Computed values

Within harmonic transition-state theory on RPBE//rev-vdW-DF2, the reaction Ru(cyclo[CCHCHCHCH])* → Ru* + cyclo[CCHCHCHCH]* on Ru(10-11) (remark: an adsorbate's ring lies on the surface, and has nearly left its metal) is found to have a log10 of the forward rate constant in s⁻¹ (200 °C) of 6.4, a log10 of the forward rate constant in s⁻¹ (300 °C) of 7.6 and a log10 of the forward rate constant in s⁻¹ (400 °C) of 8.4. the surface reaction CH₂CHCH₂(a) → CH₂CCH₂(a) + H(a) on the Si termination of NiSi₂(111) in the presence of 2.6 preadsorbed Si atoms per nm² (slab area 1.15 × 10⁻¹⁴ cm² per cell) was studied in harmonic transition-state theory on optB88-vdW//rev-vdW-DF2 (remark: the same calculation in rev-vdW-DF2 missed its lab check on clean surfaces' barriers; the surface itself rearranges), where its log10 of the forward rate constant in s⁻¹ (200 °C) equals -1.6, its log10 of the forward rate constant in s⁻¹ (300 °C) equals 1.2, its log10 of the forward rate constant in s⁻¹ (400 °C) equals 3.2 and its log10 of the backward rate constant in s⁻¹ (300 °C, per site at unit coverages) equals -0.4.